Computed values

Ag2ZnSiSe2Te2 (C2); DFT-PBEsol; bulk modulus B 54 GPa
WTa2B6 (R-3m), +2% uniaxial strain along [11-20]; LAK; calculated band-gap energy 0.00 eV